DFT results

amorphous Si$_{3}$N$_{4}$ with 4.3×10¹⁴ cm⁻² NH$_{2}$ and 4.3×10¹⁴ cm⁻² NH, reaction N-H* + WF6 → N-WF5* + HF at a full inhibitor layer of acetylacetone (enol) (bound by Hacac + NH2* → C5H7O2* + NH3; 3.4 per nm²), less one molecule per cell,, cell footprint 1.16 nm² by rev-vdW-DF2//r²SCAN+rVV10 (remark: not checked against measurements; its edge-sharing tetrahedra may be unusually reactive; one patch of a glass that a learned potential made; the slab has a lower form) → final-state energy with products adsorbed, relative to reactants at infinite separation 1.23 eV, reaction energy between isolated reactants and isolated products 1.43 eV
otherwise adsorbate-free Si(001)-(2×1), reaction SiH2Cl* → SiH2* + Cl* (decomposition of an adsorbed fragment; the group's Cl moves to a surface Si atom that is two bonds from its site, and its Si atom bonds to a surface Si atom that is bonded to its site) at neighbouring atoms of two dimers in one row (Si-SiH2Cl and Si-Cl), cell cross-section 2.36 nm² parallel to the surface by rev-vdW-DF2//r²SCAN+rVV10 (remark: not checked against measurements) → best-site reaction energy to the product, among the sites sampled -0.99 eV
amorphous phase of HfSiO$_{4}$, reaction Hf-O + H2 → Hf-H + H-O of one molecule with one Hf-O bond, reaction at one typical 2.07 Å bond, where the attacked Hf has 6 O ligands and the departing O binds 1 Si and 2 Hf at 100° and 141° to that bond by r²SCAN on r²SCAN+rVV10 geometries (remark: the same calculation in r2SCAN+rVV10 missed its lab check on reaction energies; a learned potential made the glass; other bonds change too; the search is unsure in glasses with a metal; the attacked bond doesn't fully break) → reaction energy ΔE referenced to the isolated molecule and the bare glass, negative if favorable 1.52 eV
TiN(111) capped by 1 ML O in the next-layer N positions, with one in three O bearing H, reaction O-H* + RuO4 → O* and (RuO4·H)*, cell footprint 0.93 nm² by RPBE//r²SCAN+rVV10 (remark: not checked against measurements) → final-state energy with products adsorbed, relative to reactants at infinite separation -3.25 eV
the reaction COOH* → CO2* + H* on Si-terminated NiSi2(111) by r²SCAN+rVV10//rev-vdW-DF2 (remark: not checked against measurements) → ΔE of reaction with adsorbates at infinite separation -0.35 eV
H-transfer step from adsorbed CH$_{3}$CH$_{2}$OH to the Rh(111) surface, CH$_{3}$CH$_{2}$OH* → CH$_{2}$CH$_{2}$OH* + H* by rev-vdW-DF2 (remark: not checked against measurements) → ΔE of reaction with adsorbates at infinite separation -0.04 eV
hydrogenated amorphous silicon carbide (SiC:H) with 42% H (modelled as Si40C44H60), reaction Si-Si + HCl → Si-Cl + H-Si of one molecule with one Si-Si bond, at one 2.39 Å bond picked as typical, with the attacked Si bonded to 1 H, 2 C and 1 Si, and the leaving Si to 2 C and 2 Si at angles of 95°, 115° and 130° to the bond by PBE0-D3(BJ) on r²SCAN+rVV10 geometries (remark: the same calculation in r2SCAN+rVV10 missed its lab check on reaction energies; the glass is a bond-switching model) → reaction energy ΔE referenced to the isolated molecule and the bare glass, negative if favorable 0.42 eV
elementary step CNH$_{2}$* + * → NH$_{2}$* + C* on Ir(111) by rev-vdW-DF2 (remark: not checked against measurements) → ΔE of reaction with adsorbates at infinite separation 0.41 eV
bare Co(0001) slab, reaction MoO2Cl2 → MoOCl2* + O* at a full inhibitor layer of acetylacetone (enol) (bound by Hacac → C5H7O2* + ½ H2; 2.7 per nm²), cell footprint 1.47 nm² by rev-vdW-DF2//r²SCAN+rVV10 (remark: not checked against measurements; the inhibitors move aside, over an unknown barrier) → final-state energy with products adsorbed, relative to reactants at infinite separation -0.49 eV
the reaction Co(EtCp)* + H* → Co* + EtCpH* on Si-terminated CoSi2(111), EtCpH: 1-ethylcyclopentadiene by rev-vdW-DF2 (remark: this method puts whole depositions too far uphill) → ΔE of reaction with adsorbates at infinite separation 1.04 eV
bond-breaking step that turns adsorbed CH$_{3}$CH(CH$_{3}$)NCH$_{2}$ into adsorbed CH$_{3}$CH(CH$_{3}$)NCH plus hydrogen adatom on Al/Ni-terminated NiAl(110) by RPBE//rev-vdW-DF2 (remark: not checked against measurements) → ΔE of reaction with adsorbates at infinite separation -0.08 eV
the reaction CHNH2* → NH2* + CH* on Al/Rh-terminated RhAl(110) by rev-vdW-DF2 (remark: not checked against measurements) → ΔE of reaction with adsorbates at infinite separation 0.09 eV
Re(0001) with its terrace covered by 1.0 F per nm², etch step *ReF5 + *F → ReF6(g) (the Re is an adatom, and takes F from the terrace), simulation cell with a 1.05 nm² cross-section parallel to the surface by r²SCAN+rVV10 (remark: not checked against measurements) → reaction energy excluding product desorption 1.11 eV
reaction Ir(EtCp)* + H* → Ir* + EtCpH* on Si-terminated IrSi(011) (axes b < a < c), EtCpH: 1-ethylcyclopentadiene by optB88-vdW//rev-vdW-DF2 (remark: this method puts whole depositions too far uphill) → ΔE of reaction with adsorbates at infinite separation 0.88 eV
reaction TiI* + H* → Ti* + HI* on Al-terminated γ-TiAl(110) by optB88-vdW//rev-vdW-DF2 (remark: this method puts whole depositions too far uphill) → ΔE of reaction with adsorbates at infinite separation 2.59 eV
otherwise clean Ge(001)-2×1, reaction Cl* + H* → HCl(g) (recombinative desorption) at the two atoms of one dimer (Ge-Cl and Si-H), 2.56 nm² cell by HSE06-D3(BJ)//r²SCAN+rVV10 (remark: not checked against measurements) → energy of reaction to the separated products 2.23 eV, surface reaction energy excluding product desorption 1.97 eV, desorption energy of the gaseous product 0.27 eV